AgTbTe2 (P-421m) by r2SCANh → atomic volume 30.1 Å^3/atom
BrCoF (P21/m), in the unit cell of CoFCl by PBEsol+DMFT → calculated band-gap energy 3.85 eV
BeS3TeZn3 (R3m) by PBEsol → atomic volume 19.8 Å^3/atom
ordered SrSe0.25Te0.75 (Cmmm) by HSE06 (remark: without LO-TO splitting) → maximum zone-center phonon frequency (no LO-TO splitting) 158 cm⁻¹
AlIrMo6 (Pm-3) by PET-MAD-S 1.6 (machine-learned potential) → atomic volume 15.2 Å^3/atom
BaMgPd2 (R-3m) by HSE06 → elastic stiffness constant C13 22.51 GPa, elastic stiffness constant C33 70.46 GPa, elastic stiffness constant C44 14.44 GPa, Hill-averaged Poisson ratio 0.292, aggregate compressional wave velocity V_P 3.324 km/s, polycrystalline transverse sound velocity 1.801 km/s
Cs2YbCl4 (I4/mmm), at 1.5 GPa by HSE06 → calculated band-gap energy 2.89 eV
CaZr2Co2 (I4/mmm) by HSE06 → atomic volume 19.7 Å^3/atom
Ruddlesden-Popper barium orthostannate, [100] axis strained uniaxially by +1.5% by rigid-ion Morse (force field) → strain energy 1.739 meV/atom, uniaxial tensile stress (negative in compression) 2.233 GPa
hexagonal WC (P-6m2), +3% biaxial strain in the (11-20) plane by PET-MAD-S 1.6 (machine-learned potential) (remark: without LO-TO splitting) → maximum zone-center phonon frequency (no LO-TO splitting) 568 cm⁻¹
GeO4Ti (I-4m2) by HSE06 (remark: doubtful: it includes the strain energy of another functional's geometry) → formation energy from the elements -2.45 eV/atom
B4VY (P6/mmm) by PBEsol → product of resistivity and electron mean free path in the ab plane 13.45 10⁻¹⁶ Ω m², c-axis resistivity–mean free path product 33.10 10⁻¹⁶ Ω m², Hill-averaged Poisson ratio 0.129, aggregate compressional wave velocity V_P 9.857 km/s, polycrystalline transverse sound velocity 6.435 km/s, θ_D^el 992.7 K
Cr3Ru (Immm) by SevenNet-l3i5 (machine-learned potential) → minimum optical phonon frequency ω_min at the Γ point (imaginary modes negative) 102.0 cm⁻¹
NiTi2V (P4/mmm) by LDA → calculated band-gap energy 0.00 eV
IrPt3 (Pm-3m) by vdW-DF3-opt1 → density of electronic states g(E) within roughly 0.2 eV on either side of the Fermi level 1.528 states/eV per atom
Al4As2InSb3 (I-4m2) by PET-OMAD-S (machine-learned potential) → minimum optical phonon frequency ω_min at the Γ point (imaginary modes negative) 48.25 cm⁻¹